γ-TiCu, at 8 GPa
functional: PBEsol
unit-cell edge length a: 3.024 Å
lattice parameter c: 5.757 Å
calculated density: 7.029 g/cm³
mean nearest-neighbour distance: 2.524 Å
shortest Ti–neighbor distance in the first coordination shell: 2.564 Å
maximum distance from Ti to its first-shell neighbors: 3.078 Å
lab value: TiCu (amorphous) at ambient pressure: density 6.25 g/cm³; TiCu (γ, B11, P4/nmm) at ambient pressure: a = 3.107, c = 5.919 Å

alpha-titanium (space group P63/mmc), +2.4% (0001) biaxial strain, out-of-plane dimension fixed
functional: PBEsol
N(E) within ~0.2 eV of E_F: 1.104 states/eV per atom
strain energy per atom: 13.43 meV/atom
average in-plane normal stress (+ tensile, − compressive): 5.955 GPa

N1 Nb1 Si1 V1 (space group R3m), at 6 GPa
functional: PET-OMat-S (machine-learned potential)
atomic volume: 12.4 Å^3/atom

ordered CsSnBr1.5I1.5 (space group Pmmm), (001) in-plane biaxial strain of -0.75%
functional: LDA
remark: doubtful
strain energy per atom: 0.893 meV/atom